{"formula": "ZrSSe", "sg": "P3m1", "xc": "PBE+D3(BJ)", "length of lattice vector a [angstrom]": 3.686, "lattice parameter c [angstrom]": 5.885, "crystallographic density Dx [g/cm3]": 4.849, "mean distance to the closest neighbouring atom [angstrom]": 2.598, "shortest Zr–neighbor distance in the first coordination shell [angstrom]": 2.551, "largest Zr–ligand distance in the first coordination shell [angstrom]": 2.692}
{"formula": "TiTa3Mo4", "sg": "#35", "case": "biaxially strained by -0.5% in the (010) plane", "xc": "r2SCAN", "DOS within ~0.2 eV of EF [states/eV per atom]": 0.888, "energy relative to the unstrained structure [meV/atom]": 0.861, "mean biaxial stress (tension positive) [GPa]": -1.626}
{"formula": "LaTi3Si4", "sg": "#6", "case": "biaxially strained by -1.2% in the (010) plane", "xc": "LDA", "atomic volume [Å^3/atom]": 16.6}
{"formula": "NiAs-type CrSe", "sg": "#194", "observed": "a = 3.71, c = 6.03 Å (NiAs type), density = 6.1 g/cm³ (hexagonal, 298 K)", "xc": "PBE", "remark": "not the ground state", "length of lattice vector a [angstrom]": 3.776, "lattice parameter c [angstrom]": 6.136, "crystallographic density Dx [g/cm3]": 5.739, "mean distance to the closest neighbouring atom [angstrom]": 2.666, "shortest distance between chromium and a neighbouring atom [angstrom]": 2.666}
{"formula": "WMoSe2Te2", "sg": "#187", "xc": "PBE", "CBM effective mass [m_e]": 0.69}
{"formula": "Nb2ZrTi2N5", "sg": "#8", "case": "with the lattice vectors of Hf2ZrTi2N5", "xc": "r2SCAN", "DOS within ~0.2 eV of EF [states/eV per atom]": 0.412}
{"formula": "HfZrNbN3", "sg": "I4mm", "case": "+3% biaxial strain in the (001) plane, other dimensions held", "xc": "PBEsol", "DOS within ~0.2 eV of EF [states/eV per atom]": 0.397, "energy relative to the unstrained structure [meV/atom]": 42.77, "mean biaxial stress (tension positive) [GPa]": 19.19}
{"formula": "AlIn3O6", "sg": "R3", "case": "-3% biaxial strain in the (10-10) plane", "xc": "PBE", "lattice parameter c [angstrom]": 13.84, "crystallographic density Dx [g/cm3]": 6.716, "mean distance to the closest neighbouring atom [angstrom]": 1.986, "shortest In–neighbor distance in the first coordination shell [angstrom]": 2.088, "largest In–ligand distance in the first coordination shell [angstrom]": 2.337, "lattice strain perpendicular to the (10-10) planes [%]": 2.627}
{"formula": "Ni2Cu5", "sg": "#12", "xc": "EAM (force field)", "atomic volume [Å^3/atom]": 11.6}
{"formula": "NaCa2LaTi4O12", "sg": "P-42m", "case": "+1.6% biaxial strain in the (100) plane, other dimensions held", "xc": "rev-vdW-DF2", "calculated VBM–CBM gap [eV]": 1.80}
{"formula": "PtGe2Te3", "sg": "#71", "xc": "PBEsol", "atomic volume [Å^3/atom]": 23.4}
{"formula": "ScAlN2", "sg": "#156", "case": "P = 6 GPa", "xc": "PBE", "change in cell volume [%]": -3.557}